According to r2SCAN+rVV10, the reaction B-C + H2O → B-OH + H-C of one molecule with one B-C bond in amorphous SiBCN with 8% H (modelled as Si28B24N54C8H10) (at one 1.6 Å bond picked as typical, with the attacked B bonded to 2 N and 1 C, and the leaving C to 4 B at angles of 108°, 118° and 119° to the bond, before the molecule comes) (remark: the glass is a bond-switching model) has a net charge on the attacked B by Bader partitioning of 2.16 e and a leaving C Bader charge of -2.48 e.
According to r2SCAN+rVV10, the reaction B-O + H2O → B-OH + H-O of one molecule with one B-O bond in borosilicate glass with an atomic ratio B:Si = 4:15 (modeled as Si30B8O72) (at one 1.36 Å bond picked for a low transition state, with the attacked B bonded to 3 O, and the leaving O to 1 B and 1 Si at an angle of 141° to the bond, with the molecule beside it, before it reacts) (remark: the glass is a bond-switching model) has a net charge on the attacked B by Bader partitioning of 2.45 e, a leaving O Bader charge of -1.64 e, a Bader effective charge of the O atom originating from the molecule of -1.30 e and a Bader charge q(H) of the transferred atom of 0.66 e.
At the r2SCAN+rVV10 level, the reaction B-O + H2O → B-OH + H-O of one molecule with one B-O bond in BPSG oxide with atomic ratios B/Si = 3/14 and P/Si = 2/14 (simulation cell Si28B6P4O75) (at one 1.37 Å bond picked for a low transition state, with the attacked B bonded to 3 O, and the leaving O to 1 B and 1 Si at an angle of 123° to the bond, before the molecule comes) (remark: the glass is a bond-switching model) shows a net charge on the attacked B by Bader partitioning of 2.44 e and a leaving O Bader charge of -1.62 e.
According to r2SCAN+rVV10, the reaction B-N + H2 → B-H + H-N of one molecule with one B-N bond in sp²-bonded amorphous BN (at one 1.51 Å bond picked for a low transition state and for a low product, with the attacked B bonded to 3 N, and the leaving N to 3 B at angles of 105° and 135° to the bond, with the molecule beside it, before it reacts) (remark: the glass is a bond-switching model) has a net charge on the attacked B by Bader partitioning of 2.28 e, a leaving N Bader charge of -2.23 e, a net Bader charge on the reacting molecule's attacking H of 0.02 e and a Bader charge q(H) of the transferred atom of -0.02 e.